Simulation summary

With LDA, we obtain for an Al-for-Pb substitution in zirconium lead antimonide Zr5Pb3Sb (P63/mcm) (1 out of 12) a DOS within ~0.4 eV of EF of 0.551 states/eV per atom. Calculations on a Sb-for-S substitution (next to 3 Mo) in molybdenum tantalum sulfide MoTaS4 (P-6m2) (1 out of 16) with r²SCAN+rVV10 yield a DOS within ~0.4 eV of EF of 0.508 states/eV per atom. With WC, we obtain for a neutral interstitial B atom in strontium nickel silicide SrNi3Si2 (P63/mmc) (36-atom host supercell) a DOS within ~0.4 eV of EF of 0.505 states/eV per atom. With HSE, we obtain for a neutral Au vacancy (8-fold site) in Au6Cu (P4/mmm) (28-atom cell) a DOS within ~0.4 eV of EF of 0.227 states/eV per atom.